Computed values

Task: estimate the r²SCAN result for Ru on Ti's site in amorphous TiSi (mean over sites) (remark: not checked against measurements; a learned potential made the glass; some hops differ from the host atom's; sites were chosen for an easy hop of the host's atom).
Answer: binding energy to a neighbouring Ti vacancy (positive if they attract) -0.17 eV and activation energy of the vacancy hop relative to Ti's own (barrier difference less binding) 0.13 eV

Task: estimate the B2GP-PLYP-D3(BJ)//ωB97X-D3(BJ) result for gaseous Nb(NtBu)(OH)3 (name: (tert-butylimido)trihydroxoniobium) (remark: not checked against measurements).
Answer: vertical ionization energy 9.47 eV, adiabatic ionization energy 8.50 eV, adiabatic electron affinity -0.17 eV and anion vertical detachment energy 0.89 eV

Q: What does RPBE give for B2 RhAl (space group Pm3̄m, #221)?
A: The lattice constant a is 3.0201 Å.
Experiment gives it a = 2.981 Å (B2).

Q: What does LDA on r2SCAN+rVV10 geometries give for La on the Hf sublattice paired with a missing O atom at the 180° ferroelectric domain wall on (100) in polar orthorhombic (Pca2₁) Hf₀.₅Zr₀.₅O₂ (with the tetragonal pattern reversed and the polar layers in register, cations ordered in planes that alternate along c, charge +1, defect at (0, 0, 0) and (0.25, -0.25, 0.25) of the non-polar parent's cell, 3-fold O site, one defect per 51 Å² of wall, wall moving with oxygen crossing the cation plane) (remark: not checked against measurements; the defect changes its form as the wall passes; a layer can be half reversed, so the wall's places are only nominal; the defect's form is only metastable; the wall slides freely from some places; a well on the path isn't counted; uncorrected for its images' field, which can attract the wall)?
A: The highest overall climb for the wall to pass the defect (easier direction) is 1.435 eV and the highest overall climb for the wall to pass the defect (harder direction) is 1.443 eV.

Q: What does ωB97M-V//ωB97X-D3(BJ) give for gaseous FeI2(CO)2 (name: dicarbonyldiiodoiron) (remark: a ground state's spin is unsure)?
A: The ground-state spin multiplicity is 5.

Task: estimate the B3LYP-D4/C-PCM result for the aqueous cleavage of the Ga-O bond of Ga(OH)2(H2O)-OSn(OH)3 (a cluster model of an oxide of In, Ga, Zn or Sn, such as IGZO or ITO) by OH⁻ (hydrolytic pathway, 1 M etchant, 3 added explicit waters) (remark: this method missed its lab check; the metal has fewer neighbors than in many solids, so may react far more easily than its film; the metal may hold too few waters; ωB97M-V's barriers on metals are below measured ones; forms with a further bridge, which can be much lower, were left out).
Answer: Gibbs energy rise at 25 °C (between the two points that set ωB97M-V's barrier) 26.6 kJ/mol

Q: What does CCSD(T)//ωB97X-D3(BJ) give for gaseous nPrOH (name: 1-propanol)?
A: The vertical ionization energy is 10.72 eV and the adiabatic ionization energy is 9.94 eV.

Task: estimate the HSE06-D3(BJ)//r2SCAN+rVV10 result for the reaction Ga* + BCl3(g) → [1 B in Ga's place]* + GaCl3(g) at a top Ga atom (originally bonded to 3 O) on unmodified β-Ga₂O₃(010) surface (surface area of 1.37 nm² per cell) (remark: not checked against measurements; the surface is metastable, as it has a lower form).
Answer: reaction energy of the conversion -2.31 eV

Task: estimate the rev-vdW-DF2 result for SnCl₄ adsorbate on the clean (0001) surface of cobalt (coverage 1.19 per nm², reacted: split into Sn (on Co) and 4 × Cl (on Co), 4 Sn-Cl bonds opened) (remark: the same calculation in r2SCAN+rVV10 missed its lab check).
Answer: reactive adsorption energy from the gas (negative if exothermic) -5.36 eV

Q: What does scalar-relativistic LDA give for an isolated pair of neutral Tc and Cd atoms (lowest electronic state found, relative to the separate atoms) (remark: not checked against measurements)?
A: The interaction energy (0.8 Å apart) is 571.5 eV, the interaction energy (0.9 Å apart) is 344.2 eV, the interaction energy (1 Å apart) is 215.3 eV, the interaction energy (1.1 Å apart) is 138.7 eV, the interaction energy (1.2 Å apart) is 90.97 eV and the interaction energy (1.3 Å apart) is 60.10 eV.

Q: What does r2SCAN+rVV10 give for wurtzite AlN:Sc with 50% cation substitution and Sc columns running along the c axis (relaxed lattice, Al₂₄Sc₂₄N₄₈ simulation cell)?
A: The volume per cation site is 24.01 Å³, the c/a ratio is 1.454 and the mean internal parameter u is 0.4128.

Q: What does r2SCAN with a full core hole give for an O atom (neighbours Ga at 1.85 Å (which has 4 O), Ga at 1.89 Å (4 O), Zn at 1.93 Å (4 O)) in non-crystalline InGaZnO₄ (quenched sample no. 5, free of defects, convolved with a 1 eV broadening function, energies calibrated on the observed peak of ZnO) (remark: such values missed their lab check; a learned potential made the glass)?
A: The onset of the O K-edge absorption (where the cross-section reaches 0.25 Mb) is 532.69 eV, the centroid of the O K-edge absorption (over 528 to 548 eV) is 538.38 eV and the peak energy of the O K-edge absorption (the only peak) is 535.5 eV.

Task: estimate the r2SCAN+rVV10//rev-vdW-DF2 result for adsorbed CH₂C(O)CHC(CH₂)O on Rh(211) (remark: the same calculation in rev-vdW-DF2 missed its lab check; the slab's lower magnetic state isn't used).
Answer: formation energy (against CH4(g), H2O(g) and H2(g)) 4.60 eV

Q: What does r2SCAN+rVV10//rev-vdW-DF2 give for the carbon-depositing step CHCH(C)O* → CHCHO* + C* on the (111) face of molybdenum (remark: not checked against measurements)?
A: The reaction energy (each species adsorbed separately) is 0.23 eV.

Task: estimate the r2SCAN+rVV10 result for tin cluster containing 3 atoms, supported on copper(111) (lowest-energy flat-lying configuration).
Answer: shortest Sn-Sn distance within the cluster 3.06 Å, shortest distance to a surface Cu atom 2.56 Å, net Bader charge on the cluster 0.59 e, net Hirshfeld spin moment on the cluster 0.0 μB and adhesion energy against the free cluster frozen in this shape (positive if bound) 6.35 eV

Task: estimate the r²SCAN result for the coincidence interface of IrAl(110) with Ta-terminated WC-type TaN(0001) (9:16 supercell match, relative rotation 5.9°, with the strain (-0.4% and -4.2%) applied to TaN) (remark: this method missed its lab check; an idealized interface; the partner is strained, as a thick film wouldn't be; its electronic or magnetic state is unsure).
Answer: work of adhesion 4.76 J/m²

Q: What does rev-vdW-DF2//r2SCAN+rVV10 give for CNMe adsorbed on α-cristobalite SiO2(101) with 4.9 single silanols per nm² (intact molecule, surface coverage 0.61 nm^-2) (remark: the same calculation in r2SCAN+rVV10 missed its lab check)?
A: The adsorption energy (negative if bound) is -0.63 eV.

Task: estimate the r2SCAN+rVV10//rev-vdW-DF2 result for Co(iPr-amd)2 adsorbed on Si-terminated CoSi2(111) precovered with 5.4 Cl per nm² (1.49 nm² cell, iPr-amd: N,N'-diisopropylacetamidinate) (remark: the same calculation in rev-vdW-DF2 missed its lab check on clean surfaces; includes a transfer of charge that depends on the cell, and is probably overstated; may be bound too weakly, as this method favours another spin; it binds differently on the clean surface).
Answer: change in adsorption energy from the clean surface (positive if weaker) 1.28 eV

Task: estimate the B2GP-PLYP-D3(BJ)//ωB97X-D3(BJ) result for electron-impact ion-pair formation from gas-phase TaCl₃(OH) giving TaCl₂(OH)⁺ and Cl⁻ (remark: not checked against measurements).
Answer: thermochemical threshold energy at 0 K 7.89 eV

Task: estimate the PBEsol on rescaled r2SCAN geometries (VASP) result for the Al vacancy at the coherent twin boundary on (111) in Al (space group Fm-3m) (relative to its site in the bulk) (remark: not checked against measurements).
Answer: site energy (0.0 Å from the fault's middle, in hexagonal stacking) 0.051 eV and site energy (2.3 Å from the fault's middle, in cubic stacking) -0.044 eV

Task: estimate the LDA on r2SCAN+rVV10 geometries result for Y on the Hf sublattice paired with a missing O atom at the 180° ferroelectric domain wall on (100) in polar orthorhombic (Pca2₁) Hf₀.₅Zr₀.₅O₂ (tetragonal pattern preserved, polar layers aligned, layered cation ordering along c, charge state +1, defect at (0, 0, 0) and (0.25, -0.25, -0.25) in the nonpolar parent cell, 3-fold coordinated O site, one defect per 51 Å² of wall area) (remark: not checked against measurements; uncorrected for its images' field, which can attract the wall).
Answer: size of its energy difference between the two domains 0.231 eV

Q: What does scalar-relativistic r2SCAN give for the Ge–Ge pair (neutral atoms, isolated) (most stable electronic state found)?
A: The highest occupied orbital energy (1.2 Å apart) is -7.14 eV, the highest occupied orbital energy (1.3 Å apart) is -6.85 eV, the highest occupied orbital energy (1.4 Å apart) is -6.59 eV, the highest occupied orbital energy (1.5 Å apart) is -6.34 eV, the highest occupied orbital energy (1.6 Å apart) is -6.12 eV and the highest occupied orbital energy (1.8 Å apart) is -5.67 eV.

Task: estimate the r2SCAN on r2SCAN+rVV10 geometries result for the reaction Si-O + HF → Si-F + H-O of one molecule with one Si-O bond in a-SiOCN (11 at.% H, Si₄₀O₄₀N₁₈C₁₀H₁₄ supercell) (representative scissile bond of 1.62 Å, attacked Si center bearing 3 O and 1 N, departing O 2-fold coordinated by Si with a bond angle of 120°) (remark: not checked against measurements; the glass is a bond-switching model).
Answer: energy of the molecule beside the bond before it reacts (relative to the free gas and the empty glass) -0.36 eV

Q: What does ωB97M-V//r2SCAN+rVV10 give for the reaction Al* + F* + HCl(g) → AlCl* + HF(g) at a top Al atom (originally bonded to 2 O and 2 F) on amorphous Al₂O₃ surface with an F coverage of 7.2 nm⁻² (surface area of 1.11 nm² per cell) (remark: not checked against measurements; one patch of a glass that a learned potential made; the surface is metastable, as it has a lower form)?
A: The reaction energy of the ligand's uptake is 0.21 eV.